According to r2SCAN+rVV10 with HSE06 band edges, a trigonal SrGeTeO6(11-20)/rhombohedral lithium cobalt oxide (10-14) stack, lattice match 2 has a VBO (film − the substrate) of -1.93 eV and a CBO (film − the substrate) of -0.935 eV.